Compound	Space group	System	Functional	Remark	Result
a-In–Ga–Zn–O with cation ratio In:Ga:Zn = 1:3:2	-	O atom (of a hydroxyl; neighbours Ga at 1.97 Å (which has 4 O), Zn at 2.00 Å (4 O), Zn at 2.08 Å (4 O); H at 1.013 Å; 1.01 Å from the defect) at interstitial H (charge +1; as a hydroxyl; nearest metals Ga at 2.5 Å, Zn at 2.6 Å, Zn at 2.6 Å, Zn at 2.7 Å and Zn at 2.7 Å), smeared by 1 eV, energy axis anchored to the peak position measured for ZnO	LAK with a full core hole on r2SCAN geometries	such values missed their lab check; a learned potential made the glass	O K-edge absorption onset at a cross section of 0.25 Mb 533.98 eV; centre of gravity of the oxygen K-edge X-ray absorption spectrum over 528–548 eV 539.77 eV; O K-edge NEXAFS peak position (1st of 2) 536.1 eV; E_peak (O K-edge XAS, 2nd of 2 peaks) 539.2 eV
hexagonal ZrB2 (zirconium boride)	P6/mmm	nickel at an interstitial site	optB86b-vdW on r2SCAN geometries	not checked against measurements; may not be converged with the cell's size; it pushes an atom of B off its site	solution energy of Ni relative to bulk Ni 5.63 eV
amorphous HfO2 with 6.7 OH/nm²	-	reaction O-H* + Hf(MeCp)2Me(OMe) → O-Hf(MeCp)2(OMe)* + CH4 (Hf(MeCp)2Me(OMe) = methoxo(methyl)bis(methylcyclopentadienyl)hafnium) at a full inhibitor layer of butanethiol (bound by BuSH + OH* → C4H9S* + H2O; 3.3 per nm²), cell footprint 1.19 nm²	r2SCAN+rVV10	a surface atom is drawn up, over an unknown barrier; an unconfirmed saddle; one patch of a glass that a learned potential made	q_B(reacting O, TS) from Bader charge analysis -1.31 e; q_B(reacting H, TS) from Bader charge analysis 0.51 e; q_B(reacting Hf, TS) from Bader charge analysis 2.37 e; q_B(reacting C, TS) from Bader charge analysis -0.46 e
gas-phase reaction InCl2(NiPr2) → InCl2(NHiPr) + propene	-	-	CCSD(T)//PBE0-D3(BJ)	not checked against measurements	heat of reaction at 298 K (ΔH, negative if exothermic) 70.6 kJ mol⁻¹
SiGe (F-43m) with Bi replacing 3.12% of the Ge atoms (7.3×10²⁰ cm⁻³)	-	chemically ordered alloy, periodic neutral impurities, r2SCAN lattice of the undoped host, spin-orbit coupling neglected	r2SCAN meta-GGA	not checked against measurements	ΔE_V on doping (host-core aligned) -0.028 eV; retained spectral weight at the valence band maximum (VBM) 99 %; Bi character at the top of the valence band 2.5 %; E_C(doped) − E_C(undoped) with the host cores aligned -0.078 eV; band-unfolding weight of the CBM state 92 %; Bi character at the bottom of the conduction band 5.5 %
theta-Al2O3	C2/m	vacancy of Al next to interstitial H, in its lowest form at each charge	r2SCAN meta-GGA	the supercell may bias an open shell's anisotropy; not checked against measurements	linear strain dependence of the formation energy under in-plane biaxial tension on (001), defect charge -1, Fermi level pinned at the valence band edge 181 meV/%; formation energy change per unit tensile strain under [100] uniaxial stress, q = -1, E_F at the valence band maximum 16 meV/%
the reaction cyclo[CH(SiCl3)CHCHCHCH]* → cyclo[CH(SiCl2)CHCHCHCH]* + Cl* on Ni/Si-terminated NiSi(111)	-	-	optB88-vdW//rev-vdW-DF2	the same calculation in rev-vdW-DF2 missed its lab check	reaction barrier measured from the adsorbed reactant 1.11 eV; transition-state energy relative to the gas-phase reactant -0.79 eV
gas-phase dissociative electron attachment e⁻ + SiMe3(OiPr) → SiMe2(OiPr) + CH3⁻	-	-	r2SCAN-D4//ωB97X-D3(BJ)	not checked against measurements	thermochemical threshold at 0 K 3.78 eV
hexagonal LuPdIn	P-62m	r2SCAN-optimized geometry	HSE06 hybrid DFT	-	mean Fermi velocity v_F 6.13 ×10⁵ m/s
cubic rocksalt (B1) Al0.67Sc0.33N with 8.33% boron substitution on the cation sublattice	-	fully relaxed, single Al28Sc16B4N48 SQS	DFT-LDA	not checked against measurements	unit-cell parameter a 4.189 Å
amorphous Ga-Zn oxide (Ga:Zn = 1:2)	-	Ga atom (with a share of the trapped electrons; neighbours O at 1.82, 1.96 and 1.97 Å; nearest metal Ga at 2.42 Å; 1.64 Å from the defect) at an O vacancy (charge 0; the missing O was bonded to 2 Ga and 2 Zn; nearest metals Ga at 1.6 Å, Ga at 1.7 Å, Zn at 2.6 Å, Zn at 2.8 Å and Zn at 3.3 Å)	r2SCAN ΔSCF	not checked against measurements; a learned potential made the glass; includes a lasting rearrangement of the glass	Ga 2p chemical shift in binding energy, referenced to the average of all Ga sites in the defect-free film -0.17 eV
single W adatom on W(110) with 25% of the surface-layer atoms replaced by Zn	-	-	r2SCAN+rVV10	the added element's arrangement is assumed	nearest-neighbour distance to W at the preferred adsorption site 2.44 Å; height h at the preferred adsorption site, above the top atom of the clean surface 1.56 Å; net Bader charge at the lowest-energy adsorption site -0.20 e; absolute Hirshfeld spin moment of the adatom at its most stable site 0.00 μB
gas-phase dissociative ionization e⁻ + Rh(thd)(CO) → Rh(CO)⁺ + thd + 2 e⁻	-	thd: 2,2,6,6-tetramethyl-3,5-heptanedionato	r2SCAN-D4//ωB97X-D3(BJ)	not checked against measurements	thermochemical threshold at 0 K 11.72 eV
2H-aluminium nitride	-	aluminum monovacancy, total spin moment of 2 μB in the +1 charge state and 3 μB in the 0 charge state	HSE06 hybrid DFT	may be a broken-symmetry spin state; such barriers missed their lab check, and real ones can be far lower	classical hole capture barrier at charge 0 from the configuration coordinate diagram 0.17 eV; Marcus barrier height for hole trapping at the defect with charge 0 0.17 eV
reaction PtCl2(CO)2(g) → PtCl2(CO)(g) + CO(g)	-	-	r2SCAN-D4//ωB97X-D3(BJ)	not checked against measurements	ΔE_diss(0 K) 1.99 eV
wurtzite AlN doped with 50% Y on the cation sites	-	fully relaxed, single Al24Y24N48 SQS	DFT-LDA	not checked against measurements	unit-cell parameter a 3.487 Å; c lattice parameter 5.062 Å
bare (110)-oriented molybdenum surface	-	O atom (in C10H14CuO4; bonded to C, and to 2 Mo of the surface; O-C 1.45 Å, O-surface Mo 2.10 to 2.18 Å) of the adsorbed product of the step Cu(acac)2 → Cu(acac)* + acac*, coverage 0.89 × 10¹⁴ cm⁻²	PBEsol ΔSCF on r2SCAN+rVV10 geometries	its lab check passed, but had no case like this; the product may have lower forms	O 1s core-electron binding energy (CEBE) from E_F on a scale anchored to one measured line 531.31 eV
reaction of the Cl⁻ anion with TaO(OH)2–OTaO(OH)2 (model compound for Ta2O5) that cleaves the Ta–O linkage in water	-	explicit solvation by 3 further H2O, 1 mol dm⁻³ etchant, mechanism in which the metal first coordinates the new ligand	LC-ωPBE-D3(BJ)/SMD//B3LYP-D4	this method missed its lab check; the change with temperature is unreliable; the metal has fewer neighbors than in many solids, so may react far more easily than its film; the metal may hold too few waters; ωB97M-V's barriers on metals are below measured ones; forms with a further bridge, which can be much lower, were left out	log10 of the per-bond transition state theory rate in s⁻¹ at 80 °C in 1 M etchant 3.3
monoclinic InGaZnO4 (indium gallium zinc oxide)	P2/m	complex formed by tungsten substituting for indium and a zinc monovacancy, Ga/Zn row ordering, q = +1, In site with 6 In–O bonds of 2.17–2.23 Å	r2SCAN meta-GGA	such values missed their lab check	initial-state ΔE_B(O 1s) w.r.t. perfect crystal (one atom at r = 3.1 Å from defect center, higher-valued of 2 site types at this r) -0.66 eV; O 1s E_B(defective) − E_B(pristine) in the initial-state picture for an atom 3.2 Å from the defect centre 0.41 eV; O 1s E_B(defective) − E_B(pristine) in the initial-state picture for an atom 3.6 Å from the defect centre 0.77 eV; O 1s E_B(defective) − E_B(pristine) in the initial-state picture for an atom 3.7 Å from the defect centre -0.15 eV; O 1s E_B(defective) − E_B(pristine) in the initial-state picture for an atom 4.1 Å from the defect centre 0.88 eV; O 1s E_B(defective) − E_B(pristine) in the initial-state picture for an atom 4.2 Å from the defect centre 0.78 eV
the gas-phase dissociative ionization e⁻ + Rh(SiH3) → Rh⁺ + SiH3 + 2 e⁻	-	-	r2SCAN-D4//ωB97X-D3(BJ)	not checked against measurements; an atom's spin-orbit lowering may be too small	thermochemical threshold at 0 K 10.57 eV
reconstructed clean β-Si3N4(0001) surface after replacement of 2.0 N atoms per nm² with 3 F each	-	removal of one surface atom as SiF4(g), simulation cell with a 1.50 nm² cross-section parallel to the surface	rev-vdW-DF2//r2SCAN+rVV10	not checked against measurements; a rebuilt layer, which a real surface needn't reach; an upper bound	removal energy of the most easily removed site found, with surface species providing any ligands 9.77 eV
gas-phase dissociative electron attachment e⁻ + GeMeCl3 → GeCl3⁻ + CH3	-	-	PBE0-D3(BJ)//ωB97X-D3(BJ)	not checked against measurements	thermochemical threshold at 0 K -0.49 eV
isolated neutral V–Ni atom pair	-	energetically most favorable electronic state identified	scalar-relativistic r2SCAN	-	highest occupied molecular orbital (HOMO) energy at r = 1.8 Å -3.50 eV; highest occupied molecular orbital (HOMO) energy at r = 2 Å -3.43 eV
gaseous BMe3(AsH3)⁻	-	doublet, in loosely held pieces, anion of: (arsine)trimethylboron	ωB97X-D3(BJ)	-	ZPE 3.685 eV